First-principles data

We ran LDA on LiH3NBr (P21) and found that its calculated band gap is 4.25 eV.

We ran r2SCAN on a sheet of ordered W₀.₅Mo₀.₅S₁.₅Te₀.₅ (under an in-plane biaxial strain of +3.2%) and found that its mean distance to the nearest neighbour is 2.479 Å, its height between the outermost atoms is 3.417 Å, its shortest distance from S to its first shell of neighbours is 2.417 Å and its longest distance from S to its first shell of neighbours is 2.456 Å.

We ran r2SCAN on HfSi5N8 (I-4) and found that its volume is 10.4 Å³/atom.

We ran PET-MAD-S 1.6 (machine-learned potential) on NbCu₂CoAl₂ (Pmma) (under uniaxial strain of -2% in the [010] direction) and found that its volume is 13.0 Å³/atom.